r²SCAN+rVV10 run on Cs₂LiSbBr₆ (Fm3̄m, no. 225) finished: distance to the next valence band = 0.70 eV
r²SCAN run on GePoO₄ (I4₁/amd, no. 141) finished: distance to the next valence band = 0.00 eV
r²SCAN run on Lu₂GeO₅ (Pnma, no. 62) finished: distance to the next valence band = 0.00 eV
r²SCAN+rVV10 run on TlLaSiSe₄ (P2₁, no. 4) finished: distance to the next valence band = 0.02 eV
r²SCAN run on ordered BeSn₀.₅Si₀.₅As₂ (I4̄, no. 82) finished: distance to the next valence band = 0.00 eV
r²SCAN+rVV10 run on MgGa₂Te₂Se₂ (C2, no. 5) finished: distance to the next valence band = 0.15 eV
r²SCAN+rVV10 run on C₆H₆N₂O₄ (Pc, no. 7) finished: distance to the next valence band = 0.00 eV
r²SCAN+rVV10 run on Y₂Te₃ (R3̄m, no. 166) finished: distance to the next valence band = 0.08 eV